Computed values

At the PBEsol+DMFT level, Mn substituting for Ni in FeNi2 (P-3m1) (1 in 18) shows a largest long-lived d-shell local moment in the paramagnetic state of 3.153 μ_B and a maximum instantaneous local moment of a d shell of 3.410 μ_B.
According to PBEsol+DMFT, RhCo$_3$Ni$_2$Al$_6$ (Fmmm, no. 69) has a largest long-lived d-shell local moment in the paramagnetic state of 0.332 μ_B and a maximum instantaneous local moment of a d shell of 1.353 μ_B.
According to PBEsol+DMFT, CaNbB$_4$ (P6/mmm, no. 191) has a largest long-lived d-shell local moment in the paramagnetic state of 0.041 μ_B, a maximum instantaneous local moment of a d shell of 1.669 μ_B and a quasiparticle mass enhancement of 1.028.
At the PBEsol+DMFT level, Sc$_5$Cu$_5$O$_{13}$ (P1, no. 1) shows a largest long-lived d-shell local moment in the paramagnetic state of 0.772 μ_B and a maximum instantaneous local moment of a d shell of 0.946 μ_B.
According to PBEsol+DMFT, a zinc-for-ruthenium substitution in Ba2LaRuO6 (#148) (1 out of 4) (remark: not the ground state) has a largest long-lived d-shell local moment in the paramagnetic state of 2.288 μ_B and a maximum instantaneous local moment of a d shell of 2.623 μ_B.
According to PBEsol+DMFT, NbCrN (P4/nmm, no. 129) has a largest long-lived d-shell local moment in the paramagnetic state of 0.121 μ_B and a maximum instantaneous local moment of a d shell of 1.913 μ_B.
At the PBEsol+DMFT level, a thin (10-11)-oriented layer of HfB$_2$ (about 15 Å thick, with titanium in place of the outermost hafnium) shows a largest long-lived d-shell local moment in the paramagnetic state of 0.081 μ_B, a maximum instantaneous local moment of a d shell of 1.541 μ_B and a quasiparticle mass enhancement of 1.061.
At the PBEsol+DMFT level, the (010) surface plane of TiSi (Cmcm, no. 63) (4.7-Å-thick slab) shows a largest long-lived d-shell local moment in the paramagnetic state of 0.179 μ_B, a maximum instantaneous local moment of a d shell of 1.634 μ_B and a quasiparticle mass enhancement of 1.262.